When Ge on P's site in zinc-blende GaP (space group F-43m) (charge 0, spin 1/2, about C1 symmetry, nucleus: P with 4 Ga at 2.36 to 2.39 Å, 3.81 Å from the atom with the most spin) is calculated with hybrid DFT (HSE06) (remark: sensitive to the k-mesh; the isotropic part lacks core polarization), the isotropic ³¹P hyperfine coupling a is 30.0 MHz and the axial ³¹P hyperfine coupling b (A∥ = a + 2b) is 20.1 MHz.